Computed values

Q: What does r2SCAN meta-GGA give for beta-cristobalite silica (space group I-42d) (-3% biaxial strain parallel to (110)) (remark: doubtful)?
A: The relative change in the (110) interplanar spacing is 0.413 %.

Q: What does DFT (PBEsol) give for γ-CuTi (-3.6% biaxial strain parallel to (110))?
A: The relative change in the (110) interplanar spacing is 2.466 %.